{"compound": "elementary step *MoOCl₄ → *MoCl₄ + *O on tetragonal-phase MoSi₂(110) with mixed Mo/Si termination", "method": "rev-vdW-DF2", "remark": "it probably has a faster way to split", "r(Mo···O) of the scissile bond in the transition structure [angstrom]": 3.10, "modulus of the imaginary harmonic frequency of the transition structure on a rigid slab [cm⁻¹]": 102, "transition-state net Bader charge of the adsorbate [e]": -2.43, "zero-point energy contribution to the forward activation barrier [eV]": -0.02}